pristine W(110), reaction C5H14NSi* + H2O → SiMe3(NMe2) + OH* at a full inhibitor layer of (dimethylamino)trimethylsilane (bound by SiMe3(NMe2) → SiC5H14N* + ½ H2; 2.0 per nm²), 1.48 nm² supercell, gas pressure 10 Pa by transition-state theory on r²SCAN+rVV10 (remark: this method missed its lab check on layers' densities and losses) → log10 of the rate constant of desorption of the gaseous product in s⁻¹ (250 °C) 9.5, log10 of the reaction probability per collision (250 °C) -6.5
w-GaN:Sc with Sc at 41.7% of cation sites, (0001) epitaxial film, +2% biaxial strain, alloy modeled by one Ga28Sc20N48 SQS, polarization reversal of 48 formula units along the lowest path found without constraints by DFT (PBEsol) (remark: not checked against measurements) → switching barrier 56.0 meV per formula unit
gas-phase dissociative electron attachment e⁻ + GeMe3(OiPr) → GeMe2(OiPr)⁻ + CH3 by B2GP-PLYP-D3(BJ)//ωB97X-D3(BJ) (remark: not checked against measurements) → thermochemical threshold energy at 0 K 1.83 eV
aqueous-phase reaction of H2F3⁻ with Si(SiH3)(OH)2-SiH3 (Si cluster model) that breaks the Si-Si bond, associative attack at 1 molar etchant, with 3 more water molecules included explicitly by LC-ωPBE-D3(BJ)/SMD//B3LYP-D4 (remark: this method missed its lab check; the change with temperature is unreliable) → log10 of the Eyring rate per bond in s⁻¹ (80 °C, 1 mol/L of etchant) 0.6